Computed values

crystal; system; theory; remark; result
surface reaction SiCl3CH3_ads → CH3_ads + SiCl3_ads over Ir(111); -; harmonic transition-state theory on optB88-vdW//rev-vdW-DF2; "the same calculation in rev-vdW-DF2 missed its lab check on barriers; only an estimate, as no saddle converged"; "log10 of the forward rate constant in s⁻¹ at 200 °C 5.0; log10 of the forward rate constant in s⁻¹ at 300 °C 6.2; log10 of the forward rate constant in s⁻¹ at 400 °C 7.1; log₁₀(k_−1/s⁻¹), reverse step, per site with θ = 1 for each reacting adsorbate, T = 300 °C -2.4; reactive sticking coefficient at 300 °C (log10) -4.7"
*CH2C(CH)O → *CH2C(C)O + *H over Ru(10-11); -; harmonic transition-state theory on r²SCAN+rVV10//rev-vdW-DF2; the same calculation in rev-vdW-DF2 missed its lab check on barriers; "log10 of the forward rate constant in s⁻¹ at 200 °C 10.8; log10 of the forward rate constant in s⁻¹ at 300 °C 11.3; log10 of the forward rate constant in s⁻¹ at 400 °C 11.6; log₁₀(k_−1/s⁻¹), reverse step, per site with θ = 1 for each reacting adsorbate, T = 300 °C 4.7"
Mo(C6H6)(CO)2* → Mo(CO)2* + C6H6* on Mo(110); -; harmonic transition-state theory on RPBE//rev-vdW-DF2; "a much lower path may exist; DFT didn't follow the whole path"; "log10 of the forward rate constant in s⁻¹ at 200 °C -16.4; log10 of the forward rate constant in s⁻¹ at 300 °C -11.3; log10 of the forward rate constant in s⁻¹ at 400 °C -7.6; log₁₀(k_−1/s⁻¹), reverse step, per site with θ = 1 for each reacting adsorbate, T = 300 °C -10.8"
reaction Rh(acac)(cod)* → Rh(cyclo[CH2CH2CHCHCH2CHCHCH])(acac)* + H* on Rh(111) precovered with 5.7 NH per nm²; 1.57 nm² cell, acac: acetylacetonate, cod: 1,5-cyclooctadiene; harmonic transition-state theory on rev-vdW-DF2; "this method missed its lab check on clean surfaces' barriers; may be too fast, as any rise to the separated fragments isn't counted"; "log10 of the forward rate constant in s⁻¹ at 200 °C -3.7; log10 of the forward rate constant in s⁻¹ at 300 °C -1.2; log10 of the forward rate constant in s⁻¹ at 400 °C 0.6; log₁₀ of the reaction probability per gas-surface collision at 300 °C, without blocking by the layer -8.9"